Computed values

orthorhombic MoMg₃P₄ (Pmn2₁, orthorhombic), uniaxially strained by -1% along [100] by PBEsol (remark: without LO-TO splitting) -> top zone-centre optical mode 424 cm^-1